monoclinic GeTe₃S (space group Cm, No. 8) by r2SCAN -> theoretical band gap Eg 0.00 eV
trigonal In₂Ga₆Te₃Se₅ (space group P3m1, No. 156), [11̄00]–[0001] shear strain: +1.2% by PBE+D3(BJ) -> theoretical band gap Eg 0.35 eV